{"compound": "NiSi", "space_group": "Pnma", "system": "free-standing 0.77 nm thick (100) film, 12 atomic layers, both faces Si-terminated and cut 0.87 Å above the next Ni layer, with 5.4 O atoms/nm² adsorbed in an ordered layer on the top face, 300 K, current along [010], by projection on atomic spheres", "method": "r²SCAN", "proportion of the total ballistic conductance G_bal in atomic plane 12 from the top (a plane of silicon) [%]": 4.4}
{"compound": "ferroelectric o-phase (Pca21) Hf0.5Zr0.5O2 (001) layer between two grounded W (110) contacts", "system": "8 cation planes thick, ordered alloy, bcc W strained to fit the film, abrupt single-domain model, polarization counted from cubic fluorite, with Ti in place of all the outermost cations at its top interface, polarized away from the top interface", "method": "r²SCAN+rVV10", "remark": "not checked against measurements", "top-interface n-type SBH change from its stoichiometric value [eV]": 0.17}
{"compound": "monoclinic ZnGaInO4", "space_group": "#10", "system": "Ga-site Pt (Pt_Ga), Ga and Zn ordered in rows, charge +2, spin 1/2, about C1 symmetry, nucleus: Pt with 5 O at 1.85 to 2.03 Å, part of the defect and with the most spin", "method": "r²SCAN on HSE06 geometries", "remark": "transition-metal guests' couplings missed their lab check; the orbital term is left out, and may be large; in a test radical the isotropic part was over 25% off the all-electron value", "¹⁹⁵Pt dipolar hyperfine constant A_dip (A∥ = A_iso + 2A_dip) [MHz]": -212}
{"compound": "hexagonal InN", "space_group": "#186", "system": "H interstitial at the (0001) I1 stacking fault, charge +1", "method": "PBEsol on r²SCAN geometries", "remark": "not checked against measurements", "minimum segregation energy over sites in the planar fault, for the side of the polar fault on which the defect has the lower energy, negative if bound to the fault [eV]": -0.014}
{"compound": "O atom loss from gaseous FeOBr2 to form FeBr2", "method": "B2GP-PLYP-D3(BJ)//ωB97X-D3(BJ)", "remark": "not checked against measurements; spin-contaminated", "bond dissociation energy at 0 K [eV]": 1.41}
{"compound": "zinc-blende SiGe", "system": "vacancy on the Ge sublattice (V_Ge), an ordered alloy, charge -1, spin 1/2, about Cs symmetry, nucleus: Ge with 4 Si at 2.40 to 2.42 Å, 6.26 Å from the atom with the most spin", "method": "r²SCAN on HSE06 geometries", "remark": "a lower, rearranged state exists; the state is in doubt; the ground state is unsure", "Voronoi atomic spin population ρ [electrons]": 0.015}
{"compound": "tetragonal TaSiAs", "space_group": "#129", "system": "r2SCAN structure", "method": "PBEsol + Boltzmann transport with a constant mean free path", "remark": "not checked against measurements", "transverse ordinary magnetoresistance Δρ/ρ0 (three-axis mean, B × mean free path = 100 T·nm) [%]": 4.5, "transverse ordinary magnetoresistance Δρ/ρ0 (three-axis mean, B × mean free path = 1000 T·nm) [%]": 110, "orbital magnetoresistance with field parallel to current (average of three axes, B times mean free path = 100 T nm) [%]": 1.9, "orbital magnetoresistance with field parallel to current (average of three axes, B times mean free path = 1000 T nm) [%]": 26}
{"compound": "the gas-phase reaction PtF5 → PtF4 + F", "method": "ωB97M(2)//PBE0-D3(BJ)", "remark": "not checked against measurements; spin-orbit coupling is treated only roughly", "ΔH_298K of reaction [kJ/mol]": 134.4}
{"compound": "gas-phase abstraction Ru(dmbd)(CO)3 + CH3 → Ru(CH3C(CH2)C(CH2)CH2)(CO)3 + CH4", "system": "dmbd: 2,3-dimethylbutadiene", "method": "PBE0-D3(BJ)//ωB97X-D3(BJ)", "remark": "the same calculation in ωB97M-V missed its lab check on transition metals' reaction enthalpies", "298 K reaction enthalpy [kJ/mol]": -50.6}
{"compound": "the reaction SiH2OC(CH3)(CHC(CH3)(O))* → SiHOC(CH3)(CHC(CH3)(O))* + H* on Ru(0001)", "method": "rev-vdW-DF2", "TS Si···H distance (bond cleavage) [Å]": 2.28, "TS imaginary mode frequency with a frozen slab (absolute value) [cm-1]": 383, "transition-state net Bader charge of the adsorbate [e]": -0.43, "ΔZPE‡ (forward) [eV]": -0.05}
{"compound": "the gas-phase reaction CuCp(PMe3) → CuCp + PMe3", "method": "PBE0-D3(BJ)", "remark": "this method missed its lab check", "BDE at 298 K [kJ/mol]": 221.7, "reaction entropy at 298 K and 1 bar [J/(mol K)]": 166}
{"compound": "adsorbed AlH(CH3)2F on Al/Rh-terminated RhAl(110)", "method": "rev-vdW-DF2", "remark": "a pose with a barely broken bond is lower; some starts fell apart, so it may be short-lived", "Al–H bond length in the adsorbate [Å]": 1.98}
{"compound": "fluorinated monoclinic HfO2(-111) surface at a F coverage of 18.3 nm⁻²", "system": "ligand transfer F* + TiCl4 → Cl* + TiFCl3, which hands Cl to a top Hf atom (originally bonded to 5 F and 3 O; already with 1 Cl in place of as many F), 1.31 nm² cell", "method": "rev-vdW-DF2//r²SCAN+rVV10", "remark": "not checked against measurements; the starting surface has a lower form; the surface is metastable, as it has a lower form", "binding energy of the reactant on the surface before reaction (negative if bound) [eV]": -0.22, "final-state energy before desorption, relative to the separated reactants [eV]": 0.10}
{"compound": "LiNbO3-type TaLiO3", "system": "W at an interstitial site (W_i)", "method": "DD-RSH-CAM", "remark": "a lower state may be missing; spin-orbit coupling matters here, and is left out; less sure for a partly filled d or f shell; the guest may have taken a host atom's site; this method missed its lab check", "(+5/+4) transition level above the valence band [eV]": 4.04, "(+5/+4) transition level below the conduction band [eV]": 2.58, "(+4/+3) transition level above the valence band [eV]": 4.54, "(+4/+3) transition level below the conduction band [eV]": 2.08, "(+3/+2) triple donor level above the valence band [eV]": 5.13, "(+3/+2) triple donor level below the conduction band [eV]": 1.49}
{"compound": "Ru substituting for one Ir atom in the first layer of the Ir(100) surface", "method": "rev-vdW-DF2", "remark": "the real surface reconstructs, unlike this one", "height h of Ru above the top atoms of the bare surface [Å]": 0.00, "Δr(Ru) relative to the lattice site [Å]": 0.01, "d_min(Ru–Ir) [Å]": 2.63, "Ru Bader charge [e]": 0.26, "maximal displacement magnitude among host atoms [Å]": 0.02}
{"compound": "adsorbate-free Mo(110)", "system": "reaction W(CO)6 → W(CO)5* + CO* (dissociative adsorption), 1.12 nm² cell", "method": "RPBE//r²SCAN+rVV10", "remark": "r2SCAN+rVV10 missed its lab check on barriers", "Ea (relative to the adsorbed state) [eV]": 0.24, "TS energy vs. separated reactants [eV]": -1.93, "barrier for the reverse reaction [eV]": 0.51}